{"compound": "reaction Ti(CH3C(CH2)CH3)(N(CH3)2)2Cl* → Ti(N(CH3)2)2Cl* + CH3C(CH2)CH3* on Al-terminated γ-TiAl(110)", "method": "harmonic transition-state theory on optB88-vdW//rev-vdW-DF2", "remark": "the same calculation in rev-vdW-DF2 missed its lab check on barriers; the program warned about an electronic state", "log10 of the forward rate constant in s⁻¹ (200 °C)": 8.2, "log10 of the forward rate constant in s⁻¹ (300 °C)": 9.3, "log10 of the forward rate constant in s⁻¹ (400 °C)": 10.0, "log10 of the backward rate constant in s⁻¹ (300 °C, per site at unit coverages)": 1.1}
{"compound": "Ru(0001) surface with a 1/4 ML p(2×2) oxygen adlayer in hcp hollow sites", "system": "O atom (in O2; bonded to O, and to 2 Ru of the surface) of reacted O3 (split into O (on Ru) and O2 (on Ru)), at a coverage of 0.99/nm²", "method": "r2SCAN ΔSCF on r2SCAN+rVV10 geometries", "remark": "other products may be lower", "core-level O 1s binding energy (from the Fermi level, calibrated to one measured line) [eV]": 531.17}